Computed values

* FeMoNb4 in P4/mmm, #123: r2SCAN meta-GGA niobium 4d occupation number per atom 4.2, band center ε_4d − EF of occupied Nb states -2.08 eV, molybdenum 4d occupation number per atom 5.3, band center ε_4d − EF of occupied Mo states -2.06 eV, iron 3d occupation number per atom 6.7, band center ε_3d − EF of occupied Fe states -2.23 eV
* Mg3Zn4Zr in P4/mmm, #123: r2SCAN meta-GGA zirconium 4d occupation number per atom 4.1, band center ε_4d − EF of occupied Zr states -1.89 eV, zinc 3d occupation number per atom 10, band center ε_3d − EF of occupied Zn states -7.62 eV
* F8Mg2SnZn in Cmmm, #65: r2SCAN meta-GGA zinc 3d occupation number per atom 10, Zn 3d-band center vs. VBM (occupied states) -5.11 eV, tin 5s occupation number per atom 1.9, Sn 5s-band center vs. VBM (occupied states) -3.26 eV, tin 5p occupation number per atom 0.7, Sn 5p-band center vs. VBM (occupied states) -5.53 eV
* Li4Ca3Cr2N6 in C2/m: r2SCAN meta-GGA chromium 3d occupation number per atom 4.4, band center ε_3d − EF of occupied Cr states -3.68 eV, nitrogen 2p occupation number per atom 4.5, band center ε_2p − EF of occupied N states -3.88 eV
* Ba2S6TaY in Fm-3m, #225: r2SCAN+rVV10 barium 5p occupation number per atom 6.0, Ba 5p-band center vs. VBM (occupied states) -12.96 eV, yttrium 4d occupation number per atom 2.1, tantalum 5d occupation number per atom 3.5, sulfur 3p occupation number per atom 4.9, S 3p-band center vs. VBM (occupied states) -2.32 eV
* Cu2HgSe2SiTe2 in Fmm2, #42: r2SCAN+rVV10 copper 3d occupation number per atom 9.8, Cu 3d-band center vs. VBM (occupied states) -2.13 eV, mercury 5d occupation number per atom 10, Hg 5d-band center vs. VBM (occupied states) -7.34 eV, silicon 3p occupation number per atom 2.4, tellurium 5s occupation number per atom 1.8
* FeIrNiRh in Pmm2, #25: r2SCAN meta-GGA iridium 5d occupation number per atom 8.0, band center ε_5d − EF of occupied Ir states -3.42 eV
* MnO6RuSn in P42nm, #102: r2SCAN+U manganese 3d occupation number per atom 4.8, Mn 3d-band center vs. VBM (occupied states) -5.19 eV, tin 5s occupation number per atom 0.6, Sn 5s-band center vs. VBM (occupied states) -7.89 eV, tin 5p occupation number per atom 0.8, Sn 5p-band center vs. VBM (occupied states) -5.75 eV